Cu1 Pt1 (P-6m2, no. 187) was studied in r2SCAN, where its interband ε2 (3 eV) equals 11 and its interband ε2 (5 eV) equals 4.9.